r2SCAN+rVV10 run on Ca₅As₃ (space group P6₃/mcm), (101̄0) slab, terminated by CaAs over Ca and, on the other side, terminated by Ca over Ca and As finished: averaged surface energy E_surf = 0.94 J m⁻², half the trace of the mean surface stress tensor (tensile positive) = 0.8 N/m